{"compound": "gaseous CoH(iPr-amd)", "system": "name: (N,N'-diisopropylacetamidinato)hydridocobalt", "method": "G0W0@ωB97X-D3(BJ)//ωB97X-D3(BJ)", "remark": "not checked against measurements", "binding energy of occupied level 43 (counted from the highest, with levels of like energy grouped) [eV]": 25.0, "binding energy of occupied level 44 (counted from the highest, with levels of like energy grouped) [eV]": 26.8, "binding energy of occupied level 45 (counted from the highest, with levels of like energy grouped) [eV]": 29.1}